First-principles data

Co (Fm-3m)
functional: GGA-PBEsol
elastic-constant Debye temperature TD: 524.1 K
experimental value: Debye temperature = 410 K (cubic)

titanium(III) borate (R-3c), constrained to the LuBO3 lattice
functional: GGA-PBEsol
net spin moment: 0.20 μ_B/atom